DFT results

With optB88-vdW//rev-vdW-DF2, we obtain for the (111) surface plane of hafnium monosilicide [Pnma] (outer planes as cut: Hf/Si/Hf/Si at depths of 0.0/0.3/0.4/1.1 Å, axes: 6.9 × 3.8 × 5.2 Å) (remark: not checked against measurements) a WF of 3.84 eV.
Calculations on the (101) surface plane of nickel monosilicide [Pnma] (outer planes as cut: Si/Si/Ni2/Ni at depths of 0.0/0.6/0.8/2.2 Å, axes: 5.2 × 3.4 × 5.6 Å) with rev-vdW-DF2 (remark: not checked against measurements) yield a WF of 5.12 eV. When NiSi (Pnma) is measured, the work function is 4.82 eV.
With optB88-vdW//rev-vdW-DF2, we obtain for the (01-11) surface of Ni2Al3 [P-3m1] (outer planes as cut: Ni/Al/Al/Ni at depths of 0.0/0.4/1.4/1.8 Å, axes: 4.0 × 4.0 × 4.9 Å) (remark: not checked against measurements) a WF of 4.79 eV.
Calculations on the (113) surface plane of titanium disilicide [Fddd] (outer planes as cut: Si/Si/Ti/Ti at depths of 0.0/0.6/0.8/1.4 Å, axes: 4.8 × 8.3 × 8.5 Å) with RPBE//rev-vdW-DF2 (remark: not checked against measurements) yield a WF of 4.39 eV. Experimentally, TiSi2 (Fddd) has a work function of 4 eV.
With rev-vdW-DF2, we obtain for the (201) surface plane of rhodium monosilicide [Pnma] (outer planes as cut: Rh/Rh/Si/Si at depths of 0.0/0.2/0.3/1.2 Å, axes: 5.6 × 3.1 × 6.4 Å) (remark: not checked against measurements) a WF of 4.64 eV.
Calculations on Pt(100) slab with r2SCAN+rVV10 yield a WF of 5.83 eV.
Calculations on the (111) surface plane of nickel disilicide [Fm3̄m] (outer planes as cut: Ni/Si/Si/Ni at depths of 0.0/0.8/2.4/3.1 Å) with r2SCAN+rVV10//rev-vdW-DF2 (remark: not checked against measurements) yield a WF of 4.25 eV. In experiments on NiSi2 (Fm-3m), the work function is 5.03 eV.
With r2SCAN+rVV10, we obtain for Co(0001) with 25% of its top-layer atoms replaced by Ti (remark: the added element's arrangement is assumed) a WF of 4.35 eV.
With RPBE, we obtain for Cu(111) with 25% of its top-layer atoms replaced by Co (remark: the added element's arrangement is assumed) a WF of 4.58 eV.
With r2SCAN+rVV10 on rescaled PBEsol geometries, we obtain for the (331) surface plane of cobalt disilicide (fluorite structure, unreconstructed, terrace ending in a whole Si-Co-Si layer, vicinal to (111), lowest-energy edge termination in PBEsol at midway chemical potentials, whose least coordinated atom is Co with 6 neighbours, stoichiometric) (remark: not checked against measurements) a WF of 5.05 eV.
With LDA on rescaled PBEsol geometries, we obtain for the (7 7 2̄)-oriented surface of wolfram [Im3̄m] (unreconstructed, vicinal to (110)) (remark: not checked against measurements) a WF of 4.79 eV.
Calculations on the (310) surface plane of tungsten silicide (C11b structure, unreconstructed, vicinal to (110)) with RPBE on rescaled PBEsol geometries (remark: not checked against measurements) yield a WF of 4.54 eV.
Calculations on Ta(110) under 1.5% of biaxial tension with r2SCAN+rVV10 yield a WF of 4.93 eV.
With r2SCAN+rVV10//rev-vdW-DF2, we obtain for the (011) surface plane of Rh₂Si [Pnma] (outer planes as cut: Rh2/Rh2/Rh2/Rh2 at depths of 0.0/0.9/1.3/2.2 Å, axes: 5.5 × 3.9 × 7.4 Å) (remark: not checked against measurements) a WF of 4.41 eV.
With r2SCAN+rVV10//rev-vdW-DF2, we obtain for the (101) surface plane of titanium monosilicide [Pnma] (outer planes as cut: TiSi/Ti/Ti/TiSi at depths of 0.0/1.0/1.4/2.4 Å, axes: 6.5 × 3.6 × 5.0 Å) (remark: not checked against measurements) a WF of 4.19 eV.
Calculations on a pseudomorphic monolayer of Cu on Rh(111) with PBEsol (remark: the added element's arrangement is assumed) yield a WF of 4.86 eV.